Calculations on KHBr2 in R-3m with SevenNet-0 (machine-learned potential) (remark: without LO-TO splitting) yield an ω_max(Γ) of 671 cm⁻¹.
Calculations on vanadium tetraphosphide (VP4) in C2/c (-2.4% (100) biaxial strain, out-of-plane dimension fixed) with HSE06 hybrid DFT (remark: without LO-TO splitting) yield an ω_max(Γ) of 545 cm⁻¹.
With rev-vdW-DF2, we obtain for ordered Sr0.75Ba0.25S in Pm-3m (remark: without LO-TO splitting) an ω_max(Γ) of 234 cm⁻¹.
With HSE06+D3, we obtain for Br2 Ga1 I1 in P-1 (remark: without LO-TO splitting) an ω_max(Γ) of 319 cm⁻¹.
Calculations on Cd1 Li2 Se4 Sn1 in I-42m with r2SCAN meta-GGA (remark: without LO-TO splitting) yield an ω_max(Γ) of 348 cm⁻¹.
With HSE06 hybrid DFT, we obtain for ordered Sn0.375Ge0.375Si0.25 in P3m1 (remark: without LO-TO splitting) an ω_max(Γ) of 446 cm⁻¹.
With DFT (PBEsol), we obtain for Cu3 Ti1 in Fm-3m (remark: without LO-TO splitting) an ω_max(Γ) of 274 cm⁻¹.
Calculations on H1 La1 O3 Se1 in P2_1/m with r2SCAN meta-GGA (remark: without LO-TO splitting) yield an ω_max(Γ) of 1120 cm⁻¹.
Calculations on C1 Ti6 in P-31m (same cell size and shape as Ti6N) with GFN1-xTB (tight binding) (remark: without LO-TO splitting) yield an ω_max(Γ) of 463 cm⁻¹.
With r2SCAN meta-GGA, we obtain for Cd2 Ga1 Li1 O4 in I-42m (same cell size and shape as LiZn2GaO4) (remark: without LO-TO splitting) an ω_max(Γ) of 722 cm⁻¹.
Calculations on AgIn2AsSe2 in I-4m2 with DFT (PBEsol) (remark: without LO-TO splitting) yield an ω_max(Γ) of 216 cm⁻¹.
With PET-OMat-S (machine-learned potential), we obtain for FeGa2Si in P63/mmc (-2.4% biaxial strain in the (0001) plane) (remark: without LO-TO splitting) an ω_max(Γ) of 414 cm⁻¹.
With SG4, we obtain for B6 Ga1 In2 in R-3m (remark: without LO-TO splitting) an ω_max(Γ) of 782 cm⁻¹.
With MACE-MPA-0 (machine-learned potential), we obtain for Ag1 Y3 Zn2 in P4/mmm (remark: without LO-TO splitting) an ω_max(Γ) of 131 cm⁻¹.
Calculations on Cl6 Cs2 Si1 in Fm-3m with r2SCAN meta-GGA (remark: without LO-TO splitting) yield an ω_max(Γ) of 397 cm⁻¹.
With vdW-DF-C09, we obtain for Ag2 Cd1 S4 Zr1 in I-42m (-1.5% biaxial strain parallel to (100)) (remark: doubtful: this method may have relaxed the cell to another structure than the given one; without LO-TO splitting) an ω_max(Γ) of 363 cm⁻¹.